First-principles data

formula & case & method & remark & result \\
\hline
Al vacancy near the pseudomorphic Al$_{0.25}$Ga$_{0.75}$N/GaN(0001) interface & 6.1 Å into the Al0.25Ga0.75N from interface 2, the N face, (000-1), of GaN against Al0.25Ga0.75N, at a site bonded to 4 N, Fermi level at the VBM of GaN, against fcc Al & HISS & one site in one model; a hybrid's energy for a metal is a doubtful reference; not checked against measurements & formation energy (charge 0) 10.10 eV; formation energy (charge -1) 11.71 eV; formation energy (charge -2) 13.87 eV; formation energy (charge -3) 16.39 eV \\
interstitial O in amorphous In-Ga-Zn oxide (In:Ga:Zn = 1:1:2) & at a site where it rests at charge 0 as a peroxide ion, with O bonded to Zn at 1.97 Å, In at 2.17 Å, and O bonded to Zn at 2.06 Å, Zn at 2.06 Å, Zn at 2.41 Å, Fermi level at the conduction band minimum, against ½O2 & HSE06 (relaxed in HSE06) & a learned potential made the glass; not checked against measurements, and a related check on crystals missed; one site in one model & formation energy (charge 0) 0.82 eV; formation energy (charge -1) 0.49 eV; formation energy (charge -2) -0.82 eV \\
a Ga vacancy near the interface of pseudomorphic Al0.5Ga0.5N on GaN(0001) & 1.0 Å into the GaN from interface 1, the Ga face, (0001), of GaN against Al0.5Ga0.5N, at a site bonded to 4 N, Fermi level at the VBM of GaN, against α-Ga & HISS & one site in one model; a hybrid's energy for a metal is a doubtful reference; not checked against measurements & formation energy (charge 0) 7.94 eV; formation energy (charge -1) 9.72 eV; formation energy (charge -2) 12.00 eV; formation energy (charge -3) 14.71 eV \\
SiH$_3$SiH$_2$SiH$_2$ adsorbed on Si-terminated tetragonal MoSi$_2$(112) precovered with 4.0 N(CH$_3$)$_2$ per nm² & slab area 1.24 × 10⁻¹⁴ cm² per cell & RPBE//rev-vdW-DF2 & the same calculation in rev-vdW-DF2 missed its lab check on clean surfaces & formation energy (against SiH4(g) and H2(g)) 0.87 eV; change in adsorption energy from the clean surface (positive if weaker) 1.06 eV \\
N adatom on acetylacetonate-covered Ru(0001) (2.5 ligands nm⁻²) & 1.59 nm² cell, acac: acetylacetonate & RPBE//rev-vdW-DF2 & the same calculation in rev-vdW-DF2 missed its lab check on clean surfaces & formation energy (against NH3(g) and H2(g)) 0.08 eV \\
Zr(cyclo[CCHCHCHCH])CpCl2 adsorbed on Al-terminated D023-ZrAl3(110) & - & RPBE//rev-vdW-DF2 & the same calculation in rev-vdW-DF2 missed its lab check & formation energy (against Zr(s), CH4(g), HCl(g) and H2(g)) 8.88 eV \\
a Si vacancy near the interface of SiO2 on Si(001) (model 3) & 2.0 Å into the Si from interface 2, at a site bonded to 4 Si, Fermi level at the VBM of Si, against Si & r2SCAN meta-GGA & one site in one model; a nearby site is lower; a lower state of another sort isn't counted; not checked against measurements & formation energy (charge +2) 4.55 eV \\
Hf(CH2) adsorbed on Si-terminated HfSi(210) (axes b < c < a) & - & r2SCAN+rVV10//rev-vdW-DF2 & the same calculation in rev-vdW-DF2 missed its lab check & formation energy (against Hf(s), CH4(g) and H2(g)) 1.82 eV \\
atomic P adsorbed on Al/Cu-terminated θ-CuAl2(101) & - & r2SCAN+rVV10//rev-vdW-DF2 & the same calculation in rev-vdW-DF2 missed its lab check & formation energy (against PH3(g) and H2(g)) -0.78 eV \\
oxygen vacancy near the interface between HfO$_2$ and Ga-terminated GaAs(001) & 1.1 Å into the amorphous HfO2 from interface 2, the lower cation-terminated (001) face of GaAs against HfO2, at a site bonded to 1 Ga + 2 Hf, Fermi level at the VBM of GaAs, against O2 molecules & HSE06 hybrid DFT & one site in one model; not checked against measurements & formation energy (charge +1) 4.75 eV; formation energy (charge 0) 5.00 eV \\
interstitial O near the interface of amorphous Al2O3 on amorphous InGa3Zn2O8 & 5.8 Å into the amorphous InGa3Zn2O8 from interface 1, bonded to 1 O at charge +2, bonded to 1 Ga + 2 In + 1 Zn at charge -2, Fermi level at the VBM of amorphous InGa3Zn2O8, against O2 molecules & HISS & one site in one model; the defect moves or rebonds away from this site; not checked against measurements & formation energy (charge 0) 0.77 eV \\
interstitial H in the near-interface region of the HfO$_2$/In-terminated InAs(001) system & 4.7 Å into the amorphous HfO2 from interface 2, the lower cation-terminated (001) face of InAs against HfO2, bonded to 1 O at charge +1, bonded to 2 Hf at charge -1, Fermi level at the VBM of InAs, against H2 molecules & HSE06 hybrid DFT & one site in one model; not checked against measurements & formation energy (charge +1) -0.55 eV; formation energy (charge 0) 2.32 eV; formation energy (charge -1) 1.85 eV \\
cyclic fragment cyclo[CH$_2$CHCHCHCHCHCHCH] adsorbed at the Al/Cu-terminated (001) facet of η2-CuAl, with b < c < a & - & optB88-vdW//rev-vdW-DF2 & the same calculation in rev-vdW-DF2 missed its lab check & formation energy (against CH4(g) and H2(g)) 7.76 eV \\
N replacing O near the interface of a SiO$_2$ overlayer on Si$_3$N$_4$ & 5.2 Å into the amorphous SiO2 from interface 2, at a site bonded to 2 Si, Fermi level at the VBM of amorphous Si3N4, against N2 molecules and O2 molecules & HSE06 hybrid DFT & one site in one model; not converged with the cell's size; not checked against measurements & formation energy (charge -1) 6.14 eV \\
CH$_2$CHCH/RhSi(011) (MnP-type, b < a < c setting, Si-terminated) with 10.1 Si/nm² preadsorbed & slab area 1.58 × 10⁻¹⁴ cm² per cell & optB88-vdW//rev-vdW-DF2 & the same calculation in rev-vdW-DF2 missed its lab check on clean surfaces; the search may have missed a lower arrangement of the layer & formation energy (against CH4(g) and H2(g)) 2.07 eV; change in adsorption energy from the clean surface (positive if weaker) -0.46 eV \\
O interstitial in amorphous InGaZnO$_4$ & where the defect of charge 0 is a peroxide species, first O coordinated to Ga at 1.88 Å and Zn at 2.07 Å, second to Zn at 2.00 and 2.22 Å, E$_F$ at the bottom of the conduction band, with respect to 1/2 O$_2$ & HSE06 (relaxed in HSE06) & a learned potential made the glass; not checked against measurements, and a related check on crystals missed; one site in one model; includes a lasting rearrangement of the glass; a lower form of another sort isn't counted & formation energy (charge -1) 0.26 eV \\
CH$_3$CH(CH$_3$)O(ads) on Ti$_5$Si$_3$(0001) with Si/Ti termination & - & optB88-vdW//rev-vdW-DF2 & the same calculation in rev-vdW-DF2 missed its lab check; the program warned about an electronic state & formation energy (against CH4(g), H2O(g) and H2(g)) -0.81 eV \\
O_i near the m-HfO$_2$(001)/a-SiO$_2$ interface & 2.1 Å into the monoclinic HfO2 from interface 1, bonded to 1 O at charge +2, bonded to 1 Hf + 2 Si at charge -2, Fermi level at the VBM of monoclinic HfO2, against O2 molecules & HISS & one site in one model; includes a wider rearrangement of the stack; the defect moves or rebonds away from this site; not converged with the cell's size; not checked against measurements & formation energy (charge 0) 0.68 eV; formation energy (charge -2) 6.39 eV \\
atomic C on Ni$_2$Si(100) (δ phase, axes b < a < c, Ni-terminated) precovered with 13.4 Si per square nanometre & slab area 1.05 × 10⁻¹⁴ cm² per cell & optB88-vdW//rev-vdW-DF2 & the same calculation in rev-vdW-DF2 missed its lab check on clean surfaces & formation energy (against CH4(g) and H2(g)) 1.90 eV; change in adsorption energy from the clean surface (positive if weaker) -0.68 eV \\
Ni(CH2CHCH2)Cp adsorbed on Ni/Si-terminated NiSi(111) precovered with 2.6 Si per nm² & slab area 1.16 × 10⁻¹⁴ cm² per cell & rev-vdW-DF2 & this method missed its lab check on clean surfaces & formation energy (against Ni(CH2CHCH2)Cp(g)) -1.87 eV \\
Ir(CH2CHCH)(CO)3 adsorbed on Ir(100) & - & r2SCAN+rVV10//rev-vdW-DF2 & the same calculation in rev-vdW-DF2 missed its lab check & formation energy (against Ir(s), CH4(g), H2O(g) and H2(g)) 5.34 eV \\
a Si vacancy near the interface of SiO2 on Si0.75Ge0.25(001) strained to Si & 3.5 Å into the Si0.75Ge0.25 from interface 1, at a site bonded to 1 Ge + 3 Si, Fermi level at the VBM of Si0.75Ge0.25, against Si & r2SCAN meta-GGA & one site in one model; a nearby site is lower; a lower state of another sort isn't counted; includes a wider rearrangement of the stack; not checked against measurements & formation energy (charge 0) 3.77 eV \\
N adatom on acetylacetonate-covered Rh(111) (1.9 ligands nm⁻²) & 1.57 nm² cell, acac: acetylacetonate & rev-vdW-DF2 & this method missed its lab check on clean surfaces & formation energy (against NH3(g) and H2(g)) 0.34 eV \\
interstitial H near the β-Ga$_2$O$_3$(010)/a-SiO$_2$ interface & 5.3 Å into the β-Ga2O3 from interface 2, bonded to 1 O at charge +1, bonded to 1 O at charge -1, Fermi level at the VBM of β-Ga2O3, against H2 molecules & r2SCAN meta-GGA & one site in one model; the H stays a proton, with its electrons on the stack's own atoms; not checked against measurements & formation energy (charge -1) 4.46 eV \\
additional H atom adsorbed on the Si-terminated (10$\bar{1}$2) surface of NbSi$_2$ carrying 11.7 preadsorbed H per nm² & slab area 1.53 × 10⁻¹⁴ cm² per cell & RPBE//rev-vdW-DF2 & the same calculation in rev-vdW-DF2 missed its lab check on clean surfaces & formation energy (against H2(g)) 0.17 eV; change in adsorption energy from the clean surface (positive if weaker) 0.49 eV \\
Zn_Si substitutional defect near the amorphous SiO$_2$–amorphous InGaZnO$_4$ interface, model 2 & 0.9 Å into the amorphous SiO2 from interface 2, at a site bonded to 4 O, Fermi level at the VBM of amorphous InGaZnO4, against hcp Zn and Si & HSE06 hybrid DFT & one site in one model; includes a wider rearrangement of the stack; not converged with the cell's size; a hybrid's energy for a metal is a doubtful reference; not checked against measurements & formation energy (charge -2) 9.72 eV \\
substitutional Cl on the O site in amorphous Ga-Zn-O (Ga:Zn = 1:2) & O site, original bond lengths 1.85 Å (Ga) and 2.01, 2.01, 2.10 Å (Zn), Fermi energy at the CBM, relative to ½Cl$_2$ and ½O$_2$ & HSE06 (relaxed in HSE06) & a learned potential made the glass; not checked against measurements; one site in one model; may include the glass's own relaxation; includes a lasting rearrangement of the glass & formation energy (charge +1) 1.98 eV \\
CH$_2$C(C)C(C)CH$_2$(ads) on RuAl(110) with Al/Ru termination & - & optB88-vdW//rev-vdW-DF2 & the same calculation in rev-vdW-DF2 missed its lab check & formation energy (against CH4(g) and H2(g)) 6.60 eV \\
HfH(cyclo[CCHCHCHCH])(NH)Cl adsorbed on Hf/N-terminated HfN(100) & - & RPBE//rev-vdW-DF2 & the same calculation in rev-vdW-DF2 missed its lab check & formation energy (against Hf(s), CH4(g), HCl(g), NH3(g) and H2(g)) 2.11 eV \\
O vacancy near the interface of orthorhombic HfO$_2$(100) on amorphous Al$_2$O$_3$ & 0.1 Å into the amorphous Al2O3 from interface 2, at a site bonded to 2 Al + 2 Hf, Fermi level at the VBM of orthorhombic HfO2, against O2 molecules & HISS & one site in one model; not checked against measurements & formation energy (charge +1) 1.47 eV; formation energy (charge 0) 6.29 eV; formation energy (charge -1) 12.40 eV; formation energy (charge -2) 18.60 eV \\
SiF$_3$ on the Si-terminated PtSi(011) surface (axes b < a < c) with a precoverage of 10.1 Si per nm² & slab area 1.58 × 10⁻¹⁴ cm² per cell & optB88-vdW//rev-vdW-DF2 & the same calculation in rev-vdW-DF2 missed its lab check on clean surfaces & formation energy (against HF(g), SiH4(g) and H2(g)) -4.64 eV; change in adsorption energy from the clean surface (positive if weaker) 0.22 eV \\
H_i in the interfacial region of HfSiO$_4$ on Si(001) & 0.1 Å into the Si from interface 1, the upper (001) face of Si against HfSiO4, bonded to 1 O at charge +1, bonded to 1 Si at charge -1, Fermi level at the VBM of Si, against H2 molecules & HSE06 hybrid DFT & one site in one model; its rebonding leaves an atom further out short of a bond; not checked against measurements & formation energy (charge 0) 1.37 eV \\